PrFe2F8 (space group Fmm2) by PBE+U => formation energy per atom -3.2 eV/atom
diopside (CaMgSi2O6) (space group C2/c) by PBE => shortest Ca–X distance (X in the first shell) 2.347 Å, distance from Ca to its farthest first-shell neighbor 2.822 Å
GeSb₂Se₂Te₂, ultrathin sheet by PBEsol => cell parameter a 4.061 Å, mean nearest-neighbour (NN) spacing 2.838 Å, separation of the outermost nuclei along the surface normal 10.73 Å, shortest Se–X distance (X in the first shell) 2.631 Å, distance from Se to its farthest first-shell neighbor 2.781 Å
MgSnO2 (space group P4mm) by PBE0@PBE => calculated lowest direct bandgap 3.612 eV
Zr₅Hf₃N₈ (space group P6̄m2), P-6m2 order with 12% unlike pairs by LDA => density of states within about 0.4 eV of the Fermi energy 0.251 states/eV per atom, energy relative to the ordered P3m1 structure 0.619 meV atom⁻¹
AsTe (space group Fm3̄m), +1% biaxial strain in the (111) plane, other dimensions held by PET-OMat-S (machine-learned potential) => E(ε) − E(0) 1.532 meV atom⁻¹, mean in-plane stress (negative in compression) 1.044 GPa
AlGa₂N₃ (space group Cmc2₁), -2.4% biaxial strain in the (001) plane by MACE-MPA-0 (machine-learned potential) => average volume per atom 11 Å³ per atom
WGe (space group P2₁3), on the lattice of RuGe by PBEsol => density of states within about 0.2 eV of the Fermi energy 0.569 states/eV per atom
Cu3Au-type Cu₃Pt, at 7.5 GPa by revTPSS => average volume per atom 12 Å³ per atom
SnCSi₆ (space group P4̄2m), +2.25% uniaxial strain along [001], other dimensions held by B3LYP (remark: doubtful: the k-points may have missed a band edge, or a crossing of bands) => calculated lowest direct bandgap 0.740 eV
In6AlP7 (space group R3m) by PBE => average volume per atom 26 Å³ per atom
CsCl-type AlTi by r2SCAN => average volume per atom 16 Å³ per atom
HfGe₂Si₃N₈ (space group Pm), +1.6% biaxial strain in the (100) plane by r2SCAN => calculated lowest direct bandgap 3.203 eV
Ga₂ZnTi (space group P4/mmm), +1.5% uniaxial strain along [001], other dimensions held by PBE => mean nearest-neighbour (NN) spacing 2.799 Å, shortest Ti–X distance (X in the first shell) 2.799 Å, distance from Ti to its farthest first-shell neighbor 2.808 Å
InMn₂NaTe₄ (space group I4̄2m) by PBE => average volume per atom 34 Å³ per atom
LiSrTiH6 (space group F-43m), -3% uniaxial strain along [111], other dimensions held by HSE06 (remark: doubtful: the cells may be in different spin or electronic states, so their differences needn't come from the stated change) => largest local spin magnetic moment μ_spin 0.849 μ_B